First-principles data

DD-RSH-CAM predicts that germanium substituting for aluminum in Al<sub>7</sub>BN<sub>8</sub> (space group No. 8) (atomically ordered alloy, substitution at the 4b Wyckoff site, 4 neighbouring N atoms, average site–N distance 1.88 Å) has a shortest Ge–N bond length, q = +1 of 1.82 Å, an off-center distance of the Ge dopant, charge state +1 of 0.01 Å, a shortest Ge–N bond length, q = -1 of 1.92 Å, an off-center distance of the Ge dopant, charge state -1 of 0.23 Å, a shortest Ge–N bond length, q = -2 of 1.95 Å and an off-center distance of the Ge dopant, charge state -2 of 0.27 Å.
HSE06 hybrid DFT gives germanium substituting for indium in ordered In<sub>0.125</sub>Al<sub>0.875</sub>N (space group No. 8) (chemically ordered alloy) a shortest Ge–N bond length, q = +1 of 1.86 Å and an off-center distance of the Ge dopant, charge state +1 of 0.02 Å.
HSE06 hybrid DFT gives germanium substituting for gallium in ordered Ga<sub>0.125</sub>Al<sub>0.875</sub>N (space group No. 8) (chemically ordered alloy) (remark: this charge state isn't settled) a shortest Ge–N bond length, q = -1 of 1.99 Å and an off-center distance of the Ge dopant, charge state -1 of 0.03 Å.
r2SCAN meta-GGA gives germanium substituting for indium in indium nitride InN a shortest Ge–N bond length, q = +1 of 1.92 Å and an off-center distance of the Ge dopant, charge state +1 of 0.01 Å.
HSE06 hybrid DFT gives germanium substituting for aluminum in ordered Sc<sub>0.125</sub>Al<sub>0.875</sub>N (space group No. 8) (ordered alloy, Wyckoff position 2a, coordinated by 4 N at an average distance of 1.91 Å) a shortest Ge–N bond length, q = +1 of 1.85 Å, an off-center distance of the Ge dopant, charge state +1 of 0.00 Å, a shortest Ge–N bond length, q = -1 of 1.97 Å, an off-center distance of the Ge dopant, charge state -1 of 0.24 Å, a shortest Ge–N bond length, q = -3 of 2.12 Å and an off-center distance of the Ge dopant, charge state -3 of 0.47 Å.
HSE06 hybrid DFT gives germanium substituting for silicon in Si<sub>2</sub>CN<sub>4</sub> (space group No. 41) (remark: this charge state isn't settled) a shortest Ge–N bond length, q = 0 of 1.80 Å, an off-center distance of the Ge dopant, charge state 0 of 0.07 Å, a shortest Ge–N bond length, q = -2 of 2.00 Å and an off-center distance of the Ge dopant, charge state -2 of 0.54 Å.